First-principles data

- t-Te, Ti in an interstitial position (Ti_i), in the growth that favours it most, with chemical potentials relative to the elements of -2.5 eV for Ti: r2SCAN+rVV10 with HSE06 band edges (remark: an unsure finite-size correction; a lower state may be missing; the defect may not keep this charge in a larger cell; not checked against measurements) formation energy E_f of the defect with charge +4 for a Fermi level at the top of the valence band 1.59 eV
- alpha-quartz SiO2, substitutional Hf on the Si site (Hf_Si), in the growth that favours it most, with chemical potentials relative to the elements of -2.59 eV for Hf and 0 eV for Si: r2SCAN with HSE06 band edges (remark: not converged with the cell's size; not checked against measurements) formation energy E_f of the defect with charge 0 for a Fermi level at the top of the valence band 1.78 eV, formation energy E_f of the defect with charge -1 for a Fermi level at the top of the valence band 9.59 eV, formation energy E_f of the defect with charge -2 for a Fermi level at the top of the valence band 16.09 eV, formation energy ΔE_f with the Fermi level at the center of the bandgap 1.78 eV